First-principles data

Within HSE06 hybrid DFT, the complex formed by a Ge dopant on a Zr site and an O interstitial in m-zirconia (charge +1, spin 1/2, about C1 symmetry, nucleus: Zr with 8 O at 2.07 to 2.83 Å, 2.21 Å from the atom with the most spin) is found to have a ⁹¹Zr quadrupole coupling constant C_Q of 28.7 MHz, an electric field gradient asymmetry parameter of 0.76, a site spin magnetisation (Voronoi-cell integration) of -0.001 electrons and a d contribution to the site's PAW-sphere spin magnetisation of -0.002 electrons.

Within r2SCAN on HSE06 geometries, the complex formed by a Sc dopant on a Hf site and an interstitial H atom in ordered Hf0.5Zr0.5O2 (#7) (polar orthorhombic phase, Hf and Zr in alternate (001) planes, charge -1, spin 1/2, about C1 symmetry, nucleus: Zr with 7 O at 2.05 to 2.25 Å, 3.54 Å from the atom with the most spin) (remark: not checked against measurements; this charge is never the stable one) is found to have a ⁹¹Zr quadrupole coupling constant C_Q of -21.5 MHz.

Within r2SCAN on HSE06 geometries, the complex formed by a F dopant on an O site and a vacant O site in zircon (ZrSiO4) (charge -2, spin 1/2, about Cs symmetry, nucleus: Zr with 6 O at 2.11 to 2.33 Å and 1 F at 2.26 Å, 3.38 Å from the atom with the most spin) (remark: not checked against measurements) is found to have a ⁹¹Zr quadrupole coupling constant C_Q of -28.8 MHz.